First-principles data

r²SCAN predicts that BaOs₂P₂ [I4/mmm] has a phonon-limited resistivity at 300 K along the best direction of 22.89 μΩ cm, a ratio of the highest to the lowest resistivity by direction of 2.67, a phonon-limited resistivity at 77 K by Ziman's formula in r2SCAN of 4.95 μΩ cm, a rise of the phonon-limited resistivity with temperature at 300 K in r2SCAN of 0.37 % per K, a Drude lifetime of the electrons at 300 K in r2SCAN of 15.4 fs and a plasma energy in r2SCAN of 3.31 eV.
GGA-PBEsol gives trigonal Ti₂C [R3̄m] a phonon-limited resistivity at 300 K along the best direction of 20.18 μΩ cm, a ratio of the highest to the lowest resistivity by direction of 1.92, a phonon-limited resistivity at 77 K by Ziman's formula of 1.80 μΩ cm, a rise of the phonon-limited resistivity with temperature at 300 K of 0.44 % per K, a Drude lifetime of the electrons at 300 K of 15.1 fs and a plasma energy in PBEsol of 3.67 eV.
GGA-PBEsol predicts that Pd₂CdZn [P4/mmm] has a phonon-limited resistivity at 300 K along the best direction of 2.42 μΩ cm, a ratio of the highest to the lowest resistivity by direction of 1.76, a phonon-limited resistivity at 77 K by Ziman's formula of 0.62 μΩ cm, a rise of the phonon-limited resistivity with temperature at 300 K of 0.351 % per K, a Drude lifetime of the electrons at 300 K of 29.6 fs and a plasma energy in PBEsol of 6.97 eV.
GGA-PBEsol gives C49 TiSi2 [Cmcm] a phonon-limited resistivity at 300 K along the best direction of 12.17 μΩ cm, a ratio of the highest to the lowest resistivity by direction of 2.75, a phonon-limited resistivity at 77 K by Ziman's formula of 0.94 μΩ cm, a rise of the phonon-limited resistivity with temperature at 300 K of 0.44 % per K, a Drude lifetime of the electrons at 300 K of 27.1 fs and a plasma energy in PBEsol of 3.41 eV. As measured, TiSi2 (Fddd) has a plasma energy of 4.2 eV (optical).
GGA-PBEsol predicts that In₂TaSe₂ [R3m] has a phonon-limited resistivity at 300 K along the best direction of 30.12 μΩ cm, a ratio of the highest to the lowest resistivity by direction of 3.29, a phonon-limited resistivity at 77 K by Ziman's formula of 8.90 μΩ cm, a rise of the phonon-limited resistivity with temperature at 300 K of 0.34 % per K, a Drude lifetime of the electrons at 300 K of 5.9 fs and a plasma energy in PBEsol of 4.61 eV.
GGA-PBEsol predicts that NiAlSi [F-43m] has a phonon-limited resistivity at 300 K along the best direction of 6.53 μΩ cm, a ratio of the highest to the lowest resistivity by direction of 1.00, a phonon-limited resistivity at 77 K by Ziman's formula of 0.58 μΩ cm, a rise of the phonon-limited resistivity with temperature at 300 K of 0.41 % per K, a Drude lifetime of the electrons at 300 K of 14.1 fs and a plasma energy in PBEsol of 7.30 eV.
GGA-PBEsol gives Ba₂Ru₂AuB₂ [I4/mmm] a phonon-limited resistivity at 300 K along the best direction of 64.42 μΩ cm, a ratio of the highest to the lowest resistivity by direction of 5.05, a phonon-limited resistivity at 77 K by Ziman's formula of 15.73 μΩ cm, a rise of the phonon-limited resistivity with temperature at 300 K of 0.37 % per K, a Drude lifetime of the electrons at 300 K of 5.4 fs and a plasma energy in PBEsol of 3.20 eV.
GGA-PBEsol predicts that Li₂InGa [F4̄3m] has a phonon-limited resistivity at 300 K along the best direction of 41.53 μΩ cm, a ratio of the highest to the lowest resistivity by direction of 1.00, a phonon-limited resistivity at 77 K by Ziman's formula of 8.42 μΩ cm, a rise of the phonon-limited resistivity with temperature at 300 K of 0.35 % per K, a Drude lifetime of the electrons at 300 K of 11.1 fs and a plasma energy in PBEsol of 3.26 eV.
r²SCAN predicts that Pd2ZnAl [P4/mmm] has a phonon-limited resistivity at 300 K along the best direction of 8.91 μΩ cm.
GGA-PBEsol gives Lu₃Si₃B₂H [P6̄2m] a phonon-limited resistivity at 300 K along the best direction of 28.25 μΩ cm, a ratio of the highest to the lowest resistivity by direction of 1.37, a phonon-limited resistivity at 77 K by Ziman's formula of 3.11 μΩ cm, a rise of the phonon-limited resistivity with temperature at 300 K of 0.43 % per K, a Drude lifetime of the electrons at 300 K of 9.7 fs and a plasma energy in PBEsol of 4.02 eV.
GGA-PBEsol gives LaGa₄ [I4/mmm] a phonon-limited resistivity at 300 K along the best direction of 18.42 μΩ cm, a ratio of the highest to the lowest resistivity by direction of 2.83, a phonon-limited resistivity at 77 K by Ziman's formula of 4.85 μΩ cm, a rise of the phonon-limited resistivity with temperature at 300 K of 0.35 % per K, a Drude lifetime of the electrons at 300 K of 8.2 fs and a plasma energy in PBEsol of 5.04 eV.
GGA-PBEsol predicts that LaY [P6₃/mmc] has a phonon-limited resistivity at 300 K along the best direction of 66.98 μΩ cm, a ratio of the highest to the lowest resistivity by direction of 1.09, a phonon-limited resistivity at 77 K by Ziman's formula of 14.78 μΩ cm, a rise of the phonon-limited resistivity with temperature at 300 K of 0.34 % per K, a Drude lifetime of the electrons at 300 K of 5.3 fs and a plasma energy in PBEsol of 3.65 eV.